{"compound": "hydroxyl-covered monoclinic HfO2(-111) with OH densities of 2.3 nm⁻² (terminal) and 2.3 nm⁻² (bridging)", "system": "surface Hf atom (bonded to 6 O, and to S of the adsorbate; 1.6 Å below the adsorbate-free surface's top heavy atom) beside intact adsorbed COS, coverage 0.76 per nm²", "method": "HSE06 ΔSCF on r²SCAN+rVV10 geometries", "remark": "its lab check passed, but had no case like this; at best metastable, as a reacted form is lower; less sure for a transition metal in a compound", "binding energy offset of the hafnium 4f7/2 photoemission peak from the substrate's own peak [eV]": 0.18}